Computed values

NaRhBr6 in R-3, rhombohedral
functional: DFT (r2SCAN)
volumetric mass density: 4.566 g/cm3
mean nearest-neighbour distance: 2.530 Å
lattice parameter along the a axis: 6.701 Å
average distance from the Br site to the atoms in its nearest-neighbour shell: 2.470 Å

SrSnHf2O6 in P4/mmm, tetragonal
functional: MS2
calculated smallest direct gap: 3.140 eV